Computed values

acetylacetone (enol) adsorbed on bare anatase TiO2(001), adsorbed as the whole molecule, 0.78 per square nanometre by r2SCAN+rVV10 (remark: the real surface's reconstruction is left out; the surface is metastable, as it has a lower form; at best metastable, as a reacted form is lower in r2SCAN+rVV10; a bond of the surface opens) → shortest bond from adsorbate O to surface Ti 1.86 Å, shortest bond from adsorbate C to surface O 1.41 Å, largest change in C-O bond length on adsorption 0.152 Å, largest change in C-C bond length on adsorption 0.085 Å, largest change in O-H bond length on adsorption -0.047 Å
rhombohedral perovskite lanthanum aluminate, magnesium-hydrogen pair (Mg_Al–H_i), C1 geometry, q = -2 by RPBE at r2SCAN's lattice (remark: may depend on the cell's size and k-points) → mean distance from H to 2 La neighbours (for the defect's H) 2.002 Å
gaseous ZnCl2(py), name: dichloro(pyridine)zinc by G0W0@ωB97X-D3(BJ)//ωB97X-D3(BJ) (remark: not checked against measurements) → binding energy of occupied level 2 (counted from the highest, with levels of like energy grouped) 10.6 eV, binding energy of occupied level 3 (counted from the highest, with levels of like energy grouped) 10.8 eV, binding energy of occupied level 4 (counted from the highest, with levels of like energy grouped) 11.0 eV, binding energy of occupied level 5 (counted from the highest, with levels of like energy grouped) 11.6 eV, binding energy of occupied level 6 (counted from the highest, with levels of like energy grouped) 11.6 eV, binding energy of occupied level 7 (counted from the highest, with levels of like energy grouped) 11.8 eV
clean Cu2O(111) surface, C atom (in C3H7Cl2Si; bonded to 2 H and 2 C) of reacted Si(nPr)Cl3 (split into C3H7Cl2Si (on Cu and O) and Cl (on Cu)), surface coverage 0.81 nm⁻² by r2SCAN+rVV10 (remark: another termination may be more stable; the surface is metastable, as it has a lower form; includes a rearrangement of the slab; other products may be lower) → shortest bond length C-H 1.09 Å, longest bond length C-H 1.10 Å, shortest bond length C-C 1.52 Å, longest bond length C-C 1.54 Å, height above the adsorbate-free surface's top heavy atom 2.5 Å
bare bixbyite Y2O3(111) slab, etch step CH3Cl(g) → CH3 (on 1 O) + Cl (on 3 Y) (CH3Cl breaking its C-Cl bond), cell area 1.94 nm² by r2SCAN+rVV10 → calculated gap of the thin slab with its surface states (before the step) 3.49 eV, calculated gap of the thin slab with its surface states (at the transition state) 1.10 eV, calculated gap of the thin slab with its surface states (with the products adsorbed) 3.52 eV
reaction Ir(EtCp)(cod)* + H* → Ir(cod)* + EtCpH* on Ir(211) precovered with 5.5 H per nm², 1.82 nm² cell, EtCpH: 1-ethylcyclopentadiene, cod: 1,5-cyclooctadiene by harmonic transition-state theory on RPBE//rev-vdW-DF2 (remark: an adsorbate's ring lies on the surface, and has nearly left its metal; the barrier may be far too high, as the path may not begin at the reactant's lowest pose; the barrier may be too low, as DFT didn't follow the whole path; only an estimate, as no saddle converged; may be too fast, as any rise to the separated fragments isn't counted) → log10 of the forward rate constant in s⁻¹ (200 °C, per site at unit coverages) 1.4, log10 of the forward rate constant in s⁻¹ (300 °C, per site at unit coverages) 4.0, log10 of the forward rate constant in s⁻¹ (400 °C, per site at unit coverages) 5.8
alpha-quartz SiO2 in P3221, Ga on Si's site next to interstitial K, charge +1, spin 1/2, about C1 symmetry, nucleus: O with 1 Si at 1.69 Å and 1 Ga at 1.93 Å, with the most spin by r2SCAN on HSE06 geometries (remark: HSE06, which gave the structure, may spread the hole too far) → quadrupole coupling eQVzz/h of ¹⁷O -8.53 MHz, net spin on the atom (in its Voronoi cell) 0.608 electrons
the gas-phase protolysis InCp + CH3CH2OH → In(CH3CH2O) + CpH by r2SCAN-D4//ωB97X-D3(BJ) → reaction enthalpy at 298 K 69.5 kJ/mol
reaction Ti(CH3)2Cp2* → Ti(CH3)2(Cp)* + (Cp)* on Si-terminated C54-TiSi2(111) precovered with 13.2 H per nm², supercell area of 1.82 nm² by optB88-vdW//rev-vdW-DF2 (remark: the same calculation in rev-vdW-DF2 missed its lab check on clean surfaces' barriers; the surface itself rearranges; the layer rearranges into a lower form than its reference; the layer has a lower arrangement that the search missed; counts from the reactant's rearranged layer; the top may be too high, as its layer is in a higher form than the reactant's; the search may have missed a lower arrangement of the layer; may include a further rebuilding of the surface; a lower path may have been missed) → activation barrier from the adsorbed reactant 1.92 eV
Al3Hf in I4/mmm, free-standing 0.81 nm thick (101) film, D022 structure, 9 atomic layers, both faces Al-terminated and cut 0.90 Å above the next Al layer, 300 K, current along [010] by PBEsol on rescaled r2SCAN geometries (remark: not checked against measurements; partly reconstructed from the ideal cut) → ballistic conductance per width 3.58 G₀/nm, ballistic conductance per cross-sectional area 0.344 ×10¹⁵ S/m², ratio to the bulk's ballistic conductance per area 0.661, ratio to the bulk's conductivity (at the same constant relaxation time) 0.563
polar orthorhombic (Pca21) Hf0.5Zr0.5O2 with Ti on 12.5% of the cation sites, clamped to the polar phase's (001) plane at 0% biaxial strain, in its own lowest orientation, one quasi-random Hf14Zr14Ti4O64 cell by DFT-r2SCAN (remark: not checked against measurements) → energy relative to the polar Pca21 film 0.0 meV per formula unit
slab model of the orthorhombic Pca21 HfO2 (100) surface (free-standing, 6 cation layers), polar axis along c, 1×2 cell, no passivation, 1 Hf replaced by Y with 1 interstitial H per 51 Å² cell, dopants in the first cation layer by LDA on r2SCAN+rVV10 geometries (remark: not checked against measurements; the doped film is only metastable) → solution energy (taking up bixbyite Y2O3 and H2O and giving off monoclinic HfO2) -1.723 eV per Y, change on doping in the vacuum-level step (face near the dopants minus far face) -1.33 eV
O vacancy near the interface of amorphous SiO2 on one-layer MoS2, 4.5 Å into the amorphous SiO2 from interface 1, total charge 0, reaction: Si-Si + H2O → Si-OH + H-Si by RPBE + transition-state theory with a kT/h prefactor (remark: one path at one site in one model; may include a change elsewhere in the stack; the reactants have a lower arrangement; not checked against measurements) → log10 of the zero-point-corrected forward rate per second (at 125 °C) -14.6, log10 of the zero-point-corrected forward rate per second (at 400 °C) -3.2
β-silicon nitride, vanadium incorporated on the silicon sublattice, charge 0, spin 1/2, about Cs symmetry, nucleus: Si with 4 N at 1.71 to 1.74 Å, 2.96 Å from the atom with the most spin, mean of 2 alike by r2SCAN on HSE06 geometries (remark: the isotropic part lacks core polarization) → isotropic ²⁹Si hyperfine coupling a -27.2 MHz, axial ²⁹Si hyperfine coupling b (A∥ = a + 2b) -1.84 MHz
gaseous SrF, name: strontium monofluoride by binary-encounter-Bethe (BEB) theory on G0W0 levels//ωB97X-D3(BJ) (remark: not checked against measurements) → total electron-impact ionization cross section at 50 eV 6.09 Å², total electron-impact ionization cross section at 70 eV 5.84 Å², total electron-impact ionization cross section at 100 eV 5.34 Å², total electron-impact ionization cross section at 200 eV 4.04 Å², total electron-impact ionization cross section at 500 eV 2.35 Å², total electron-impact ionization cross section at 1000 eV 1.42 Å²
scandium trialuminide in Pm-3m, no. 221, zirconium incorporated on the scandium sublattice, chemical potentials bounded by the elemental phases or spontaneous vacancy formation, competing compounds not considered by RPBE on r2SCAN geometries (remark: not checked against measurements) → solution energy (Al-rich, Zr from bulk Zr) -1.90 eV, solution energy (Sc-rich, Zr from bulk Zr) -0.15 eV